When NaSbSeTe in P3m1, No. 156 is calculated with PET-OMat-S (machine-learned potential) (remark: doubtful: it relaxed to a cell whose proportions differ from the given one's by over 8%), the elastic tensor component C11 is 29.98 GPa, the elastic tensor component C12 is 35.50 GPa, the elastic tensor component C13 is 13.10 GPa, the elastic tensor component C33 is 16.88 GPa and the elastic tensor component C44 is 5.07 GPa.
When Sn2S3Se in Pm (+3% biaxial strain in the (100) plane) is calculated with PBE+D3(BJ), the computed lowest direct bandgap is 0.710 eV.
We ran MACE-MPA-0 (machine-learned potential) on Al2B2N3As in Amm2, No. 38 and found that its formation enthalpy is -0.46 eV per atom.
We ran TPSS on Hf2BiNaO6 in P4/mmm, No. 123 (at a pressure of 20 GPa) and found that its computed bandgap is 2.45 eV.